InAlP2 (P-4m2) with Zn on 3.12% of the In sites (3.4×10²⁰ cm⁻³), ordered alloy, periodic array of neutral dopants, at the undoped r2SCAN lattice, no spin-orbit coupling
functional: LAK on r2SCAN geometries
remark: the same calculation in HSE06 missed its lab check
optical (conductivity) effective mass of holes in the c direction (undoped host, RBA, same carrier density): 0.749 m_e
conductivity effective mass perpendicular to c for the undoped host with rigid bands at the same hole concentration: 0.591 m_e

γ-InSe (R3m) with Si on 2% of the In sites (3.4×10²⁰ cm⁻³), bulk layered crystal, periodic array of neutral dopants, site beside 3 Se and 1 In (in its layer's lower half, along z), at the undoped r2SCAN+rVV10 lattice, site symmetry 3m, no spin-orbit coupling
functional: r2SCAN on r2SCAN+rVV10 geometries
remark: the same calculation in HSE06 missed its lab check; another form is close in energy, and other methods may prefer it
m*_opt ∥ c (undoped host, rigid bands, same n): 0.295 m_e
m*_opt ⊥ c (undoped host, rigid bands, same n): 0.325 m_e

N-doped 2H-MoS2 (P63/mmc) with 2.08% of S sites substituted (7.7×10²⁰ cm⁻³), bulk layered structure, periodically repeated neutral impurities, r2SCAN+rVV10 lattice of the pure host, spin-orbit coupling not included
functional: TASK on r2SCAN+rVV10 geometries
remark: the same calculation in HSE06 missed its lab check
optical (conductivity) effective mass of holes in the c direction (undoped host, RBA, same carrier density): 1.02 m_e
conductivity effective mass perpendicular to c for the undoped host with rigid bands at the same hole concentration: 0.748 m_e

ZnO (space group P6_3mc) doped with 5.9×10²⁰ cm⁻³ of Bi replacing 1.39% of the Zn atoms, periodic charge-neutral doping, pristine r2SCAN lattice constants, SOC not included
functional: r²SCAN
remark: the same calculation in HSE06 missed its lab check
m*_opt ∥ c (undoped host, rigid bands, same n): 0.385 m_e
m*_opt ⊥ c (undoped host, rigid bands, same n): 0.401 m_e

Ti_Zn-doped Zn2SnO4 (P4122) at 3.12% Zn-site occupancy, 7.7×10²⁰ cm⁻³, periodically repeated neutral dopants, site with 6 O neighbors, r2SCAN lattice constants of the pristine host, no SOC
functional: TASK on r2SCAN geometries
remark: the same calculation in HSE06 missed its lab check
m*_opt ∥ c (undoped host, rigid bands, same n): 0.421 m_e
m*_opt ⊥ c (undoped host, rigid bands, same n): 0.414 m_e

wurtzite CdS (P63mc) with In on 6.25% of the Cd sites (1.2×10²¹ cm⁻³), periodic array of neutral dopants, at the undoped r2SCAN+rVV10 lattice, no spin-orbit coupling
functional: r²SCAN
remark: the same calculation in HSE06 missed its lab check
m*_opt ∥ c (undoped host, rigid bands, same n): 0.487 m_e
m*_opt ⊥ c (undoped host, rigid bands, same n): 0.519 m_e

P-4m2 phase of GaAlAs2 with selenium substituted for 1.56% of its arsenic atoms (3.4×10²⁰ dopants per cm³), ordered alloy, periodically repeated neutral dopants, lattice constants fixed at the undoped r2SCAN values, no SOC
functional: TASK on r2SCAN geometries
remark: the same calculation in HSE06 missed its lab check
m*_opt ∥ c (undoped host, rigid bands, same n): 0.320 m_e
m*_opt ⊥ c (undoped host, rigid bands, same n): 0.265 m_e

V-doped 2H-MoSe2 (P63/mmc) with 4.17% of Mo sites substituted (6.7×10²⁰ cm⁻³), bulk layered structure, periodically repeated neutral impurities, r2SCAN+rVV10 lattice of the pure host, spin-orbit coupling not included
functional: HSE06 on r2SCAN+rVV10 geometries
remark: this method missed its lab check
optical (conductivity) effective mass of holes in the c direction (undoped host, RBA, same carrier density): 1.23 m_e
conductivity effective mass perpendicular to c for the undoped host with rigid bands at the same hole concentration: 0.806 m_e

bulk GaN (P63mc) in which zirconium occupies 2.78% of the gallium positions (impurity density 1.2×10²¹ cm⁻³), periodic charge-neutral doping, pristine r2SCAN lattice constants, SOC not included
functional: HSE06 on r2SCAN geometries
remark: this method missed its lab check
m*_opt ∥ c (undoped host, rigid bands, same n): 0.413 m_e
m*_opt ⊥ c (undoped host, rigid bands, same n): 0.465 m_e